Computed values

compound & symmetry & system & expt. & theory & remark & result \\
\hline
tetragonal Ni37O40 & I4/mmm, no. 139 & gap: HSE06, wavelength: 365, period: 100, width: 30, height: 150 & - & r2SCAN+U with the gap of HSE06, with independent particles & - & index of refraction of the film at 365 nm 2.62; Im(ñ) of the film at 365 nm 0.41 \\
2H-WS2 & P63/mmc & carriers: both & - & PBEsol, with HSE06's band energies & - & electron mobility μe along the most favorable axis, from full electron–phonon matrix elements 200 cm²/(V s); electron mobility perpendicular to the c axis in a tetragonal, trigonal or hexagonal crystal 200 cm²/(V s); electron mobility μn parallel to c (tetragonal, trigonal or hexagonal symmetry) 200 cm²/(V s); n-type weighted mobility μn(md*/m0)^(3/2) 470 cm²/(V s); electron momentum scattering time 63 fs; magnitude of the thermoelectric power α for electron doping of 10¹⁸ cm⁻³ within that model 500 uV/K \\
tetragonal CuGaI4 & I-4, no. 82 & - & - & HSE06 hybrid DFT & - & calculated min. direct gap 3.04 eV; calculated band gap including spin-orbit coupling 2.72 eV \\
tetragonal NbO4Si & I41/amd, no. 141 & - & - & HSE06 hybrid DFT & - & V/N 10.6 Å³/atom \\
orthorhombic NbSbZr & Pnma, no. 62 & - & - & r2SCAN, with independent particles & - & Im(ñ) of the film at 365 nm 2.60; index of refraction of the film at 365 nm 2.70 \\
CaPt2Zn4 & P42/mnm & - & - & r2SCAN meta-GGA & - & magnetic moment per atom 0.00 μB/atom \\
AgCd2AlSe4 & I-42m & - & - & r2SCAN meta-GGA & - & V/N 26.7 Å³/atom \\
monoclinic AlCuSTe & Cc, no. 9 & temperature: 600, bands: hse06, doping: 19 & - & Boltzmann transport with scattering in proportion to the density of states (r2SCAN's bands fitted to HSE06's, with spin-orbit coupling) & - & n-type Seebeck coefficient S (10¹⁹ cm⁻³, 600 K, DOS-proportional scattering) -339 uV/K; p-type Seebeck coefficient S (10¹⁹ cm⁻³, 600 K, DOS-proportional scattering) 270 uV/K \\
rhombohedral FeRh4Si2 & R-3m, no. 166 & - & - & r2SCAN meta-GGA & - & enthalpy of formation -0.68 eV atom⁻¹ \\
Hf5Ge3 & I4/mcm & - & - & r2SCAN meta-GGA & - & shear modulus μ 58 GPa; elastic modulus 152 GPa \\
rhombohedral GeRu2V2 & R-3m, no. 166 & - & - & r2SCAN meta-GGA & - & V/N 13.2 Å³/atom \\
tetragonal Cd3Sr4Tl & I4/mmm, no. 139 & - & - & r2SCAN, from the Fermi surface & - & mean plasma energy ħω_p 3.95 eV \\
chalcopyrite AgGaSe2 & I-42d, no. 122 & - & thermal conductivity = 1.1 W/(m K) (single crystal, in the basal plane), thermal conductivity = 1 W/(m K) (single crystal, along c) & HSE06 hybrid DFT & - & lattice thermal conductivity along the a axis at 300 K from the Boltzmann transport equation with HSE06 1.24 W/mK; κL along b at 300 K (BTE, HSE06) 1.24 W/mK; lattice thermal conductivity along the c axis at 300 K (BTE, HSE06) 1.17 W/mK; Λ50 at 300 K (phonon BTE, HSE06) 35.5 nm; directionally averaged lattice thermal conductivity κL of the isotopically pure crystal at 300 K from the HSE06 phonon BTE 1.23 W/mK; four-phonon scattering fraction for heat-carrying phonons at 300 K (BTE, HSE06) 25.0 % \\
tetragonal Ga4SbSe3 & I4/mmm, no. 139 & - & - & r2SCAN+rVV10 & - & shear modulus μ 35 GPa; elastic modulus 90 GPa \\
tetragonal Mo2O6W & P42/mnm, no. 136 & - & - & Boltzmann equation in r2SCAN & without scattering by electrons or spins & anisotropy factor κ_lat(max)/κ_lat(min) at T = 300 K from the BTE with the r2SCAN meta-GGA 1.58; r2SCAN BTE phonon thermal conductivity κph in the direction of poorest heat conduction at 300 K 4.19 W/mK; average κL (r2SCAN, 300 K) 5.81 W/mK \\
tetragonal Ge2ScY2 & P4/mbm, no. 127 & - & - & linear response in r2SCAN & - & r2SCAN electron-phonon coupling strength 0.60 \\